First-principles data

When Nb₆C₅N (P-31m, No. 162) is calculated with SCAN (remark: doubtful: it includes the strain energy of another functional's geometry), the E_mix (ref. NbN and NbC, both P63/mmc) is -7.032 meV per atom.